willemite-II silicon nitride / PBE+D3(BJ) (remark: doubtful: it includes the strain energy of another functional's geometry) / total energy with respect to the P31c structure: 54.09 meV atom⁻¹